DFT results

According to r2SCAN ΔSCF on r2SCAN+rVV10 geometries, a surface Hf atom (bonded to 6 O, and to Cl of the adsorbate; 1.1 Å below the adsorbate-free surface's top heavy atom; one of 2 alike) beside intact adsorbed AlCl3 on pristine monoclinic HfO₂(-111) (areal coverage of 0.76 per square nanometer) (remark: its lab check passed, but had no case like this; less sure for a transition metal in a compound) has a core-level Hf 4f7/2 binding-energy shift (relative to the substrate's own line) of 0.20 eV, an initial-state part of the Hf 4f7/2 shift (relative to the substrate's own line) of 0.15 eV and a final-state (screening) part of the Hf 4f7/2 shift (relative to the substrate's own line) of 0.05 eV.